Computed values

Q: What does DFT (PBEsol) give for Ni₂AgAl₃ (1 1 0) (P4/mmm, tetragonal) (8.1 Å film)?
A: The N(E) within ~0.2 eV of EF is 0.468 states/eV per atom.